Calculated properties

- TiCrN [P4/nmm]: r²SCAN formation energy -1.18 eV/atom
- triclinic RbTaOIBr3 [P1, triclinic]: PBEsol (remark: doubtful: it includes the strain energy of another functional's geometry) formation energy -1.66 eV/atom
- rhombohedral ordered In0.75Ga0.25P0.25As0.75 [R3m, rhombohedral]: r²SCAN formation energy -0.37 eV/atom
- cubic ZrCr2Mn [F-43m, cubic]: LAK (remark: doubtful: a missing or small moment may come from starting with too little spin, or none) formation energy 0.74 eV/atom
- BeZnS2 [Pmn21]: r²SCAN formation energy -1.10 eV/atom
- rhombohedral Pt3S2 [R32, rhombohedral]: LDA formation energy -0.15 eV/atom
- tetragonal ordered Sr2Ir2Al0.5Ga0.5Si [I4mm, tetragonal]: r2SCAN-L formation energy -0.69 eV/atom
- monoclinic WP4 [C2/c, monoclinic]: WC (remark: doubtful: it includes the strain energy of another functional's geometry) formation energy -0.32 eV/atom
- tetragonal Y4Rh4PbSi3 [I4mm, tetragonal]: r²SCAN formation energy -0.93 eV/atom
- MoNi3Zn2 [P4/mmm]: mBEEF formation energy -0.16 eV/atom
- Li3AgSi2O6 [P21]: r²SCAN formation energy -2.36 eV/atom
- trigonal C3Ge2Si [P3m1, trigonal]: r2SCAN+rVV10 formation energy 0.10 eV/atom
- orthorhombic Ag2MgGeS2Se2 [Fmm2, orthorhombic]: r²SCAN formation energy -0.59 eV/atom
- monoclinic Mg3Zn3S2TeSe3 [Cm, monoclinic]: r²SCAN formation energy -1.12 eV/atom
- orthorhombic CaNiSe2 [Cmcm, orthorhombic]: MS1 (remark: doubtful: it includes the strain energy of another functional's geometry) formation energy -0.98 eV/atom
- tetragonal HgSnZn2Te4 [I-4, tetragonal]: HSE06 formation energy -0.32 eV/atom
- monoclinic SrCaMgS3 [C2/c, monoclinic]: PBEsol+D3(BJ) formation energy -2.19 eV/atom
- Cd2Zn2S3Te [R3m]: PET-OMAD-S+D3(BJ) (machine-learned potential) formation energy -0.58 eV/atom
- monoclinic Pb3SnSe2S2 [C2/m, monoclinic]: r²SCAN formation energy -0.61 eV/atom
- tetragonal AlP [P4_2/mnm, tetragonal]: LDA formation energy -0.54 eV/atom [expt.: AlP (F-43m): formation enthalpy -39.8 kcal/mol (298 K)]
- TaRh [P21/m]: r²SCAN formation energy -0.50 eV/atom
- tetragonal HfGaAs [P4/nmm, tetragonal]: PBEsol formation energy -0.62 eV/atom
- trigonal MoNb2AlC2 [P3m1, trigonal]: PBEsol formation energy -0.44 eV/atom
- rhombohedral InGa5BAs7 [R3m, rhombohedral]: PBEsol formation energy -0.14 eV/atom